Relaxed structures from a DFT study of Cd on Ga's site next to Zn on Ga's site in GaP (F-43m)

They can include metastable forms, forms that only their symmetry keeps from distorting, and reference structures, such as a clean host or a free molecule. Many lattices were held, and may come from another functional. Learned potentials proposed many of the starting structures, and made any amorphous part.

A supercell with the defect (1 Cd, 106 Ga, 108 P and 1 Zn atoms, charge -1, net moment 1 μB), relaxed in HSE06:
216
Lattice="0 0 16.3558 0 16.3559 0 -16.3559 0 0" pbc="T T T"
Ga -5.439 0.023 0.005
Cd -0.021 0.035 0.018
Ga -13.627 2.739 0.033
Ga -8.177 2.726 -0.001
Ga -0.007 5.443 0.007
Ga -10.895 5.46 0.002
Ga -13.63 8.175 0.002
Ga -2.729 8.174 -0.001
Ga -10.892 10.892 0.001
Ga 0 10.901 0
Ga -8.174 13.634 0.004
Ga -2.732 13.598 -0.001
Ga -10.911 16.354 0.005
P -4.092 1.377 1.348
P -9.541 1.362 1.364
P -12.248 4.11 1.37
P -6.825 4.1 1.362
P -1.365 4.08 1.366
P -14.992 6.813 1.364
P -9.538 6.822 1.366
P -4.092 6.814 1.364
P -12.261 9.536 1.364
P -6.823 9.533 1.365
P -1.363 9.536 1.363
P -14.981 12.249 1.365
P -4.112 12.239 1.361
P -9.54 12.267 1.364
P -12.274 14.993 1.367
P -6.807 14.995 1.359
P -14.93 1.441 1.467
P -1.466 14.862 1.467
Ga -8.17 -0.001 2.724
Zn -2.722 0.062 2.724
Ga -10.902 2.726 2.731
Ga -5.442 2.724 2.697
Ga -2.723 5.444 2.723
Ga -13.621 5.461 2.734
Ga -8.18 5.455 2.726
Ga -10.9 8.18 2.729
Ga -5.452 8.175 2.726
Ga 0.001 8.175 2.729
Ga -13.625 10.896 2.729
Ga -8.178 10.905 2.725
Ga -2.726 10.902 2.726
Ga -10.907 13.634 2.724
Ga -5.443 13.634 2.73
Ga -0.002 13.596 2.736
Ga -13.616 0.019 2.752
Ga -16.339 2.758 2.777
P -12.243 1.365 4.117
P -6.804 1.364 4.081
P -1.349 1.379 4.093
P -14.979 4.13 4.121
P -9.535 4.089 4.092
P -4.087 4.082 4.087
P -12.256 6.822 4.096
P -6.814 6.814 4.091
P -1.364 6.814 4.092
P -14.989 9.534 4.094
P -9.539 9.543 4.091
P -4.091 9.538 4.091
P -1.362 12.238 4.113
P -12.267 12.268 4.09
P -6.816 12.263 4.086
P -14.998 14.993 4.087
P -9.538 14.993 4.089
P -4.075 14.976 4.074
Ga -0.005 0.024 5.44
Ga -8.168 2.721 5.447
Ga -2.697 2.726 5.443
Ga -5.445 5.446 5.445
Ga -13.637 13.636 5.447
Ga -8.172 13.632 5.447
Ga -2.732 13.634 5.443
Ga -5.429 16.348 5.429
Ga -10.89 0.001 5.465
Ga -13.627 2.731 5.458
Ga -10.899 5.45 5.455
Ga -16.352 5.469 5.473
Ga -13.624 8.178 5.458
Ga -8.175 8.178 5.451
Ga -2.726 8.176 5.452
Ga -16.353 10.889 5.465
Ga -10.902 10.908 5.452
Ga -5.45 10.907 5.45
P -14.985 1.363 6.822
P -9.532 1.366 6.821
P -4.081 1.365 6.804
P -12.261 4.091 6.822
P -6.812 4.089 6.812
P -1.361 4.101 6.826
P -14.986 6.825 6.83
P -9.538 6.816 6.816
P -4.091 6.814 6.814
P -12.262 9.545 6.817
P -6.814 9.543 6.814
P -1.365 9.533 6.823
P -14.991 12.266 6.817
P -9.538 12.269 6.814
P -4.087 12.262 6.816
P -12.266 14.992 6.816
P -6.808 14.994 6.808
P -1.36 14.995 6.807
Ga -13.628 0.001 8.181
Ga -8.172 0.001 8.172
Ga -2.724 0 8.17
Ga -10.902 2.725 8.182
Ga -5.447 2.721 8.168
Ga 0.001 2.726 8.178
Ga -13.628 5.449 8.184
Ga -8.176 5.45 8.176
Ga -2.726 5.455 8.181
Ga -10.903 8.178 8.179
Ga -5.452 8.178 8.176
Ga 0.001 8.179 8.182
Ga -13.629 10.906 8.178
Ga -8.177 10.906 8.176
Ga -2.726 10.904 8.178
Ga -10.904 13.631 8.176
Ga -5.448 13.631 8.173
Ga -0.004 13.634 8.173
P -12.267 1.363 9.546
P -6.821 1.366 9.532
P -1.364 1.362 9.54
P -14.992 4.088 9.546
P -9.542 4.09 9.542
P -4.093 4.089 9.535
P -12.265 6.814 9.544
P -6.816 6.816 9.538
P -1.365 6.823 9.538
P -14.989 9.536 9.537
P -9.54 9.542 9.54
P -4.092 9.543 9.539
P -12.264 12.267 9.54
P -6.814 12.269 9.538
P -1.364 12.267 9.539
P -14.995 14.993 9.542
P -9.536 14.991 9.536
P -4.09 14.993 9.538
Ga -10.901 0 10.9
Ga -5.465 0.001 10.89
Ga -13.638 2.719 10.915
Ga -8.182 2.725 10.903
Ga -2.731 2.726 10.901
Ga -10.908 5.448 10.907
Ga -5.455 5.449 10.9
Ga -0.003 5.461 10.894
Ga -13.63 8.175 10.906
Ga -8.179 8.177 10.903
Ga -2.73 8.179 10.9
Ga -10.904 10.904 10.904
Ga -5.452 10.908 10.902
Ga -0.002 10.892 10.891
Ga -13.632 13.629 10.903
Ga -8.176 13.631 10.904
Ga -2.724 13.634 10.906
Ga -0.004 16.354 10.91
P -4.117 1.365 12.243
P -1.369 4.111 12.246
P -14.992 12.242 12.244
P -15.004 1.36 12.281
P -9.547 1.363 12.267
P -12.272 4.085 12.272
P -6.822 4.091 12.262
P -14.993 6.812 12.268
P -9.544 6.814 12.265
P -4.096 6.82 12.257
P -12.265 9.538 12.265
P -6.818 9.544 12.263
P -1.364 9.535 12.261
P -9.541 12.267 12.264
P -4.091 12.267 12.266
P -12.262 14.991 12.261
P -6.816 14.992 12.266
P -1.367 14.993 12.273
Ga -8.181 0.001 13.628
Ga -2.751 0.019 13.615
Ga -10.916 2.718 13.639
Ga -5.458 2.73 13.628
Ga -0.033 2.74 13.624
Ga -13.639 5.444 13.639
Ga -8.184 5.448 13.628
Ga -2.734 5.46 13.621
Ga -10.906 8.175 13.63
Ga -5.458 8.176 13.624
Ga -0.002 8.175 13.63
Ga -13.629 10.901 13.629
Ga -8.179 10.906 13.628
Ga -2.729 10.895 13.624
Ga -16.348 13.605 13.609
Ga -10.904 13.629 13.632
Ga -5.447 13.636 13.636
Ga -13.64 16.34 13.639
P -1.465 1.443 14.926
P -14.949 14.894 14.947
P -12.283 1.36 15.004
P -6.822 1.362 14.985
P -15 4.08 14.999
P -9.546 4.087 14.992
P -4.12 4.128 14.979
P -12.268 6.812 14.993
P -6.829 6.823 14.986
P -1.364 6.813 14.992
P -14.992 9.537 14.991
P -9.537 9.536 14.989
P -4.095 9.533 14.988
P -12.246 12.243 14.992
P -1.364 12.249 14.979
P -6.817 12.266 14.991
P -9.543 14.993 14.994
P -4.087 14.992 14.997
Ga -2.775 2.756 16.34
Ga -13.612 13.605 16.349
Ga -5.471 5.468 16.352
Ga -8.182 8.178 16.354
Ga -5.464 10.889 16.351
